Q: What does r2SCAN+rVV10 give for a top Y atom (originally bonded to 5 O) carrying 3 Cl and 1 CH3CN (the surface has 3 H on its O atoms) on bare bixbyite Y2O3(111) (1.94 nm² cell) (remark: a state may be metastable)?
A: The Bader atomic charge of Y is 2.20 e, the combined Bader charge of the ligands is -2.41 e, the displacement of the Y atom away from the surface is 0.82 angstrom, the shortest bond length between the Y atom and the surface is 2.14 angstrom and the number of unbroken bonds between the Y atom and the surface is 3.

Task: estimate the r2SCAN+rVV10 result for a neutral Y atom on Al's site in AlN(000-1) under H coverage (H on three top atoms in four, 1.00 nm² cell) (remark: charges from the smooth valence density).
Answer: Bader charge of the Y atom (in the second atomic layer) 2.00 e and Bader charge of the Y atom (in the sixth atomic layer) 1.96 e